Computed values

formula & symmetry & method & electron effective mass m* [m₀] \\
\hline
trigonal ordered ScAl0.5Ga0.5P2 & P3m1 & DFT (PBEsol) & 1.57 \\
cubic ordered Sc0.75Al0.25N & P-43m & r2SCAN meta-GGA & 0.48 \\